Simulation summary

Nb₃Al₂N in P4₁32, no. 213 (r2SCAN-relaxed structure) was studied in HSE06 + Boltzmann transport with a constant mean free path (remark: the same calculation in r2SCAN missed its lab check), where its apparent carrier density 1/(e·abs(⟨R_H⟩)) at 295 K equals 0.387 ×10²² cm⁻³ and its Hall mobility μ_H at 295 K per nanometer of mean free path equals 3.73 cm²/Vs.

MnP-type MoAs in Pnma (r2SCAN structure, axes b < a < c) was studied in PBEsol + Boltzmann transport with a constant mean free path (remark: the same calculation in r2SCAN missed its lab check), where its apparent carrier density 1/(e·abs(⟨R_H⟩)) at 295 K equals 3.33 ×10²² cm⁻³ and its Hall mobility μ_H at 295 K per nanometer of mean free path equals 1.04 cm²/Vs.